{"formula": "In3Mo2Te4Se3", "sg": "P-6", "xc": "r2SCAN+rVV10", "total magnetic moment per atom [μB/atom]": 0.00}